Simulation summary

Q: What does DFT-r2SCAN give for hexagonal Ba9Fe3N10 (P63/m)?
A: The ΔH_f is -0.7 eV/atom.